DFT results

K2CsOBr (P4/mmm) was studied in DFT (PBEsol), where its lowest optical phonon at the zone centre (negative if imaginary) equals -36.96 cm⁻¹.
Within PET-OMat-S (machine-learned potential), Ti2Pt2AlSb (I-42d) is found to have a lowest optical phonon at the zone centre (negative if imaginary) of 90.86 cm⁻¹, a mean lattice thermal conductivity at 300 K of 13.79 W/(m K), a lattice thermal conductivity across the c axis at 300 K of 14.30 W/(m K), a lattice thermal conductivity along the c axis at 300 K of 12.76 W/(m K) and a mean lattice thermal conductivity at 300 K with a single isotope of each element of 13.93 W/(m K).
Within WC, NaAgTe (P6_3/mmc) is found to have a lowest optical phonon at the zone centre (negative if imaginary) of -38.12 cm⁻¹.
Within MACE-MPA-0 (machine-learned potential), Sc3As2S (P-3m1) is found to have a lowest optical phonon at the zone centre (negative if imaginary) of 112.8 cm⁻¹.
magnesium metastannate (P2_1/m) (uniaxially strained by -2.4% along [010]) was studied in hybrid DFT (HSE06), where its lowest optical phonon at the zone centre (negative if imaginary) equals 94.52 cm⁻¹.
Cs2WBr6 (Fm-3m) was studied in DFT (PBEsol), where its lowest optical phonon at the zone centre (negative if imaginary) equals 44.09 cm⁻¹.
GaAlNSb (P3m1) was studied in hybrid DFT (HSE06), where its lowest optical phonon at the zone centre (negative if imaginary) equals -34.78 cm⁻¹.
Bi3O4I (P4/mmm) was studied in r²SCAN+D4, where its lowest optical phonon at the zone centre (negative if imaginary) equals 56.31 cm⁻¹, its mean electronic relative permittivity equals 6.642, its long-wavelength refractive index (mean over directions) equals 2.577 and its birefringence (extraordinary less ordinary index) equals -0.182.